NdScTe2 in R-3m, #166; r2SCAN meta-GGA; V/N: 28.7 Å³ per atom
PdPt3Se4 in P42/m; HSE06 hybrid DFT; calculated band gap Eg: 0.95 eV
SmNiB4 in Cmmm, #65, (131) face, no spin; r2SCAN meta-GGA; work function φ: 3.71 eV
Bi4As4O11S in P1, #1; r2SCAN+D4; crystal density: 6.89 g/cm3; formation energy ΔEcp relative to the most competing phases: 35 meV per atom